DFT-r2SCAN predicts that Al6 B19 N5 O30 (Cm, No. 8) has a wavenumber of the most intense infrared band in the 770–1250 cm⁻¹ region of 921 cm^-1, a strongest IR line intensity at 770–1250 cm⁻¹ normalized to the sum over the entire spectrum of 7 %, an IR intensity of the strongest mode between 770 and 1250 cm⁻¹ of 3998 km/mol per formula unit and a total IR intensity per unit volume between 770 and 1250 cm⁻¹ of 104.13 km/mol per Å³. r2SCAN+D4 predicts that Bi1 I1 O6 Th1 (P2_1/c, No. 14) has a net magnetic moment μ of 0.00 μB per atom.